Calculations on Mo₃N₂ (C2/m) with r²SCAN yield a N EFG Vzz of -2.06 10²¹ V/m², an asymmetry parameter of the electric field gradient at the nitrogen site of 0.34 and a ¹⁴N NQR frequency ν_+ of 0.852 MHz.
Calculations on W₂N (I4₁/amd) with r²SCAN yield a N EFG Vzz of 1.17 10²¹ V/m², an asymmetry parameter of the electric field gradient at the nitrogen site of 0.00 and a ¹⁴N NQR frequency ν_+ of 0.433 MHz.